First-principles data

Formula	System	Method	Remark	Equilibrium charge state with E<sub>F</sub> = E<sub>VBM</sub> of Al<sub>0.25</sub>Ga<sub>0.75</sub>N [e]	Stable charge state at the CBM of Al<sub>0.25</sub>Ga<sub>0.75</sub>N [e]
N-Ga3 dangling bond near the polar Al<sub>0.25</sub>Ga<sub>0.75</sub>N/SiO<sub>2</sub> interfaces	SiO<sub>2</sub>/Al<sub>0.25</sub>Ga<sub>0.75</sub>N interface 2, nitrogen-polar (000-1) orientation of the Al<sub>0.25</sub>Ga<sub>0.75</sub>N, 1.1 Å into the Al<sub>0.25</sub>Ga<sub>0.75</sub>N	HISS	one site in one model; shallow levels aren't counted; the defect moves or rebonds away from this site	1	-1